wurtzite gallium mononitride, substitutional Fe on the Ga site neighboring the Ga vacancy, spin-polarized, total moment 5 μB at charge state -1 and 6 μB at charge state -2 by HISS (remark: may be a broken-symmetry spin state; the spin is unsure) → mass-weighted displacement ΔQ between the charge states (-1/-2) 1.38 amu^½ Å, largest displacement of an atom between the charge states (-1/-2) 0.09 Å
rutile TiO2 in P42/mnm, Tc on Ti's site, net spin 2 μB at charge +1 and 3 μB at charge 0 by DFT-r2SCAN (remark: depends on the cell's size) → mass-weighted displacement ΔQ between the charge states (+1/0) 2.08 amu^½ Å, largest displacement of an atom between the charge states (+1/0) 0.09 Å
4H-carborundum, substitutional Cl on the C site neighboring the Si vacancy, hk configuration, Si(h) and C(k) sites, total magnetic moment 1 μ_B for q = +2 and 2 μ_B for q = +1 by DFT-r2SCAN (remark: the spin is unsure; may be a broken-symmetry spin state) → mass-weighted displacement ΔQ between the charge states (+2/+1) 0.72 amu^½ Å, largest displacement of an atom between the charge states (+2/+1) 0.07 Å
α-quartz SiO2 in P3221, Al on Si's site next to Zr on Si's site, net spin 2 μB at charge +1 and 1 μB at charge 0, in a metastable form at charge +1 by DD-r2SCAN (remark: the same atoms are lower as another defect) → mass-weighted displacement ΔQ between the charge states (+1/0) 3.71 amu^½ Å, largest displacement of an atom between the charge states (+1/0) 0.40 Å
interstitial H near the interface of amorphous SiO2 on β-Ga2O3(-201), 5.9 Å into the amorphous SiO2 from interface 2, bonded to 1 O at charge +1, bonded to 1 Si at charge -1 by DFT-HSE06 (remark: one site in one model; includes a wider rearrangement of the stack; not converged with the cell's size; its depth differs with its charge; this method missed its lab check; includes rebonding) → mass-weighted displacement ΔQ between the charge states (+1/-1) 19.7 amu^½ Å
O interstitial near the amorphous Al<sub>2</sub>O<sub>3</sub>/bixbyite In<sub>2</sub>O<sub>3</sub>(001) interface, 0.0 Å into the amorphous Al2O3 from interface 2, bonded to 1 Al + 1 In + 1 O at charge +2, bonded to 4 In at charge -2 by DFT-HSE06 (remark: one site in one model; one charge is only metastable; the defect moves or rebonds away from this site; its depth differs with its charge; this method missed its lab check; includes rebonding) → mass-weighted displacement ΔQ between the charge states (0/-2) 20.0 amu^½ Å
interstitial O near the interface of amorphous HfO2 on amorphous In3GaZn2O8, 0.8 Å into the amorphous HfO2 from interface 2, bonded to 3 Hf + 1 Zn at charge 0, bonded to 3 Hf + 1 Zn at charge -2 by DFT-HSE06 (remark: one site in one model; this method missed its lab check; includes rebonding) → mass-weighted displacement ΔQ between the charge states (0/-2) 13.9 amu^½ Å
wurtzite aluminium nitride in P6<sub>3</sub>mc, #186, substitutional As on the N site, spin-polarized, total moment 2 μB at charge state +2 and 1 μB at charge state +1 by DFT-HSE06 (remark: the spin is unsure) → mass-weighted displacement ΔQ between the charge states (+2/+1) 1.55 amu^½ Å, largest displacement of an atom between the charge states (+2/+1) 0.13 Å
HfZrO4 in Pc, Sc on Hf's site next to interstitial H, net spin 0 μB at charge 0 and 1 μB at charge -1 by HISS (remark: one charge is never the lowest (negative U)) → mass-weighted displacement ΔQ between the charge states (0/-1) 1.72 amu^½ Å, largest displacement of an atom between the charge states (0/-1) 0.33 Å
zinc-blende GaAs in F-43m, interstitial C, net spin 1 μB at charge +1 and 2 μB at charge 0, in a metastable form at charge +1 by DFT-r2SCAN (remark: the spin is unsure) → mass-weighted displacement ΔQ between the charge states (+1/0) 1.46 amu^½ Å, largest displacement of an atom between the charge states (+1/0) 0.05 Å
beta-trisilicon tetranitride, N vacancy neighboring a H interstitial defect, N site with Si coordination number 3 and average bond distance 1.73 Å, supercell moment 1 μB for charge +1, 0 μB for charge 0, metastable atomic arrangement for charge 0 by DD-r2SCAN (remark: one charge is never the lowest (negative U)) → mass-weighted displacement ΔQ between the charge states (+1/0) 2.71 amu^½ Å, largest displacement of an atom between the charge states (+1/0) 0.30 Å
InGaZnO<sub>4</sub> (indium gallium zinc oxide) in P2/m, #10, substitutional Hf on the In site neighboring a F interstitial defect, cation-ordered model, 6-fold O-coordinated In site, mean neighbour distance 2.19 Å, spin moment 1 μB at charge +1 and 0 μB at charge 0, higher-energy local minimum at charge 0 by DD-r2SCAN → mass-weighted displacement ΔQ between the charge states (+1/0) 3.78 amu^½ Å, largest displacement of an atom between the charge states (+1/0) 0.21 Å